DFT results

[r2SCAN+rVV10] monoclinic YCsI4 (space group C2/c): CBM effective mass = 2.20 m_e
[r2SCAN] tetragonal Ni6FeV (space group P4/mmm): elastic tensor component C11 = 323 GPa, elastic tensor component C12 = 176 GPa, elastic tensor component C13 = 180 GPa, elastic tensor component C33 = 315 GPa, elastic tensor component C44 = 149 GPa, elastic tensor component C66 = 150 GPa
[r2SCAN+U] CoCrWO6 (space group P42nm): largest local spin moment inside an integration sphere = 2.36 Bohr magnetons, average spin splitting within 1 eV below the valence band maximum = 0.081 eV, mean spin-splitting energy over the first 1 eV of the unoccupied bands = 0.053 eV, energy change from the most favourable altermagnetic order to the most favourable competing order = -5.8 meV per magnetic atom
[r2SCAN] tetragonal InPt6Ta (space group P4/mmm): ρ × λ (worst axis) = 69.9 ×10⁻¹⁶ Ω m²
[HSE06] rhombohedral FeF3·9H2O (space group R3): calculated direct band gap = 5.11 eV
[r2SCAN+U] CuRh2O4 (space group Fd-3m): main component Vzz of the EFG tensor at Cu = 0.00 ×10²¹ V/m², main component Vzz of the EFG tensor at Rh = -2.01 ×10²¹ V/m², Rh-site field-gradient asymmetry parameter = 0.00, main component Vzz of the EFG tensor at O = -0.61 ×10²¹ V/m², O-site field-gradient asymmetry parameter = 0.00, O quadrupolar coupling constant CQ (absolute value) = 0.378 MHz
[r2SCAN] La3Ag2Zn2 (space group Immm): Zn 3d PDOS per atom integrated over occupied states = 9.9, occupied Zn 3d band centre relative to EF = -7.36 eV
[r2SCAN] orthorhombic Pd3Ni2Nb (space group Cmmm): DOS at the Fermi level = 0.73 per eV per atom
[r2SCAN] CaLaMgGa (space group F-43m): average Bader volume of Ca = 15.9 Å^3, average Bader volume of La = 29.2 Å^3, average Bader volume of Mg = 26.9 Å^3, average Bader volume of Ga = 39.3 Å^3
[r2SCAN+rVV10 shifted to the HSE06 gap] cubic ReTl2Cl6 (space group Fm-3m): long-wavelength refractive index = 2.09, ion-clamped dielectric constant = 4.37, refractive index at 589 nm = 2.17, Abbe's number = 16, direct absorption edge (α = 1 μm⁻¹) = 3.10 eV, calculated onset energy in excess of the band gap Eg = 0.43 eV
[r2SCAN+U] tetragonal Mo2PaZnO8 (space group I-4): E_form = -2.4 eV per atom
[r2SCAN+U] Ca2LaFe2GaO8 (space group Pm): La 5d PDOS per atom integrated over occupied states = 1.1, mean energy of the filled lanthanum 5d states measured from the valence band edge = -2.95 eV, La 4f PDOS per atom integrated over occupied states = 0.2, mean energy of the filled lanthanum 4f states measured from the valence band edge = -2.12 eV, Fe 3d PDOS per atom integrated over occupied states = 5.7, mean energy of the filled iron 3d states measured from the valence band edge = -5.69 eV